Calculations on MnTaTi (Imma) with r2SCAN yield a titanium electric field gradient (V_zz) of 2.61 ×10²¹ V/m², a Ti-site field-gradient asymmetry parameter of 0.03, a Ti quadrupolar coupling magnitude of 15.6 MHz, a highest nuclear quadrupole resonance frequency of titanium of 3.34 MHz, a tantalum electric field gradient (V_zz) of 5.08 ×10²¹ V/m² and a Ta-site field-gradient asymmetry parameter of 0.98. Calculations on RhLaC2 (Amm2) with r2SCAN yield a carbon electric field gradient (V_zz) of -3.80 ×10²¹ V/m² and a C-site field-gradient asymmetry parameter of 0.54. With r2SCAN+rVV10, we obtain for C7H5FN3S4 (P-42_1m) a fluorine electric field gradient (V_zz) of 27.8 ×10²¹ V/m² and a F-site field-gradient asymmetry parameter of 0.16. With r2SCAN, we obtain for SnPd3Sr2As4 (P-4m2) a strontium electric field gradient (V_zz) of 0.82 ×10²¹ V/m², a Sr-site field-gradient asymmetry parameter of 0.91, a Sr quadrupolar coupling magnitude of 6.06 MHz, a highest nuclear quadrupole resonance frequency of strontium of 0.939 MHz, a tin electric field gradient (V_zz) of -11.8 ×10²¹ V/m² and a Sn-site field-gradient asymmetry parameter of 0.00. With r2SCAN+U, we obtain for VTiO4 (Pmn2_1) a titanium electric field gradient (V_zz) of -3.26 ×10²¹ V/m², a Ti-site field-gradient asymmetry parameter of 0.76, a Ti quadrupolar coupling magnitude of 19.5 MHz, a highest nuclear quadrupole resonance frequency of titanium of 3.91 MHz, a vanadium electric field gradient (V_zz) of 6.27 ×10²¹ V/m² and a V-site field-gradient asymmetry parameter of 0.14. Calculations on V3CrO10 (P-4m2) with r2SCAN+U+rVV10 yield a chromium electric field gradient (V_zz) of 1.75 ×10²¹ V/m², a Cr-site field-gradient asymmetry parameter of 0.00, a Cr quadrupolar coupling magnitude of 6.33 MHz and a highest nuclear quadrupole resonance frequency of chromium of 3.17 MHz. Calculations on Cs2Cr2UO9(NO3)2 (P-1) with r2SCAN yield a uranium electric field gradient (V_zz) of 99.7 ×10²¹ V/m² and a U-site field-gradient asymmetry parameter of 0.07. Calculations on AlRhZr (P-62m) with r2SCAN yield a zirconium electric field gradient (V_zz) of 3.03 ×10²¹ V/m², a Zr-site field-gradient asymmetry parameter of 0.26, a Zr quadrupolar coupling magnitude of 12.9 MHz, a highest nuclear quadrupole resonance frequency of zirconium of 3.82 MHz, an aluminum electric field gradient (V_zz) of 0.64 ×10²¹ V/m² and an Al-site field-gradient asymmetry parameter of 0.53.